KNbO₃ (potassium metaniobate) in Cc, no. 9 | DD-r²SCANH with spin-orbit coupling | computed Eg 5.7 eV
perovskite MnVO₃ in Pnma, no. 62 | r²SCAN+U with independent particles and r²SCAN+U's gap, where absorption reaches 1 per μm | optical absorption edge taken at α = 1 μm⁻¹ 0.52 eV
Nb-Ag compound Nb₃Ag in P4/mmm, no. 123 | r²SCAN+rVV10 | E_f 0.2 eV atom⁻¹
orthorhombic lanthanum orthochromite, temperature: 300, mass of: La, mass: 45.0 | Boltzmann equation in r²SCAN, with La's mass set to 45 (remark: without scattering by spins) | average lattice thermal conductivity at room temperature (BTE, r2SCAN) with the atomic mass of one element changed 7.45 W/mK | maximum directional κL at room temperature from the r2SCAN phonon Boltzmann transport equation with one element's mass modified 8.52 W/mK | lowest directional κL at room temperature (r2SCAN, phonon BTE, mass of one element altered) 6.18 W/mK | ratio of κph along the most conductive direction to that along the least conductive at room temperature with one element assigned a different mass (Boltzmann transport, r²SCAN meta-GGA) 1.38 | direction-averaged κL at room temperature without isotope scattering (r2SCAN phonon BTE, modified atomic mass for one element) 7.48 W/mK | r2SCAN phonon thermal conductivity in the a direction at room temperature from Boltzmann transport theory with one element's mass artificially altered 7.66 W/mK
hafnium tin sulfide (HfSn₂S₄) in Pnma, no. 62 | r²SCAN+rVV10 | crystal density 5.45 g/cm³ | energy relative to the most stable decomposition products 28 meV atom⁻¹ | E_coh per atom 4.76 eV atom⁻¹
vanadium manganese iron silicide (VMnFeSi) in F4̄3m, no. 216 | HSE06 | computed smallest valence-to-conduction band separation at the same k-point 1.11 eV
c-boron nitride, temperature: 300 | r²SCAN+rVV10 | largest eigenvalue of κ_lat (r2SCAN, phonon BTE, T = 300 K) 867.87 W/mK | average LTC at room temperature excluding isotope scattering, from r2SCAN Boltzmann transport calculations 1913.15 W/mK | four-phonon scattering rate of heat-carrying phonons normalized to their total rate at room temperature (Boltzmann equation, r2SCAN functional) 1.0 % | MFP below which phonons contribute 50% of κ_lat at room temperature (r²SCAN, BTE) 324.8 nm | lattice contribution to the thermal conductivity along a at room temperature (Boltzmann transport, r2SCAN functional) 867.87 W/mK | BTE-calculated b-direction phonon thermal conductivity κph at room temperature in r2SCAN 867.87 W/mK; vs experiment: thermal conductivity = 6 W/(cm K) (cubic, polycrystal)
cubic perovskite barium metasilicate | r2SCAN | E_f -2.7 eV atom⁻¹; vs experiment: BaSiO3 (amorphous): formation enthalpy = -376 kcal/mol, or -3.26 eV/atom (298 K, glassy)
barium aluminum antimonide (Ba₃AlSb₃) in Cmce, no. 64 | Boltzmann equation in r²SCAN+rVV10 | Wigner coherence term as a fraction of the total lattice thermal conductivity at room temperature (r2SCAN, Boltzmann transport) 11.34 % | ratio of largest to smallest principal lattice thermal conductivity at room temperature from the phonon Boltzmann equation at the r²SCAN level 1.19 | smallest eigenvalue of the κL tensor at room temperature (r2SCAN-BTE) 1.05 W/mK | r2SCAN Boltzmann-equation mean phonon linewidth relative to frequency at room temperature 1.39 % | orientation-averaged phonon thermal conductivity at room temperature from r²SCAN Boltzmann transport calculations 1.18 W/mK | mean phonon thermal conductivity κph at room temperature and 20 nm grain size calculated using r2SCAN with van der Waals corrections 0.600 W/mK
rubidium terbium fluoride (Rb₃TbF₆) in I4/mmm, no. 139 | r2SCAN | r2SCAN high-frequency relative permittivity 1.88
Ag-Sn compound Ag₃Sn₄ in R3̄m, no. 166 | r2SCAN | transport spin polarization (negative if minority spins dominate) 0.00 % | smallest unscreened plasma frequency for any polarisation direction 6.78 eV | maximum plasma frequency over all directions 7.20 eV | ρλ product 11.3 10⁻¹⁶ Ω m² | resistivity × electron MFP, best axis 10.8 10⁻¹⁶ Ω m² | ρ0λ along the worst transport axis 12.3 10⁻¹⁶ Ω m²
zinc aluminum rhodium oxide (ZnAlRhO₄) in Imma, no. 74, temperature: 300 | Boltzmann equation in the hybrid HSE06 | orientationally averaged κph at room temperature from the BTE with HSE06 force constants 44.04 W/mK | κL along the lowest-κL direction (HSE06, 300 K) 39.5 W/mK | max-to-min anisotropy ratio of the phonon thermal conductivity at room temperature from HSE06 BTE calculations 1.25 | average phonon broadening relative to mode frequency at room temperature from the BTE with the HSE06 hybrid functional 0.71 % | off-diagonal fraction κOD/κL at room temperature from phonon Boltzmann transport at the HSE06 level 0.77 %